DFT results

Calculations on orthorhombic AgZrF5 (space group Immm) with r²SCAN yield a mean atomic volume of 18 Å³/atom.
With r²SCAN, we obtain for orthorhombic Sc3HfZr4 (space group Pmm2) a mean atomic volume of 23 Å³/atom.